{"compound": "ZrPdTe4", "space_group": "P-3m1", "method": "r2SCAN+rVV10", "DOS within ~0.4 eV of EF [states/eV per atom]": 0.380}
{"compound": "Pt3PdNi7", "space_group": "P1", "system": "neutral antisite Ni on the Pt sublattice (Ni_Pt) (site 1 of 3), 33-atom cell", "method": "DFT-r2SCAN", "DOS within ~0.4 eV of EF [states/eV per atom]": 1.064, "spin polarization near the Fermi level [%]": -70.75, "cell spin magnetic moment [μB]": 22.02, "maximum local spin moment [μB]": 0.923}
{"compound": "YPdZnGe2", "space_group": "I-4m2", "system": "neutral antisite Zn on the Pd sublattice (Zn_Pd), 25-atom cell", "method": "DFT-HSE06", "DOS within ~0.4 eV of EF [states/eV per atom]": 0.205}
{"compound": "Nb3Co4Ge4", "space_group": "Immm", "method": "HISS", "DOS within ~0.4 eV of EF [states/eV per atom]": 0.344}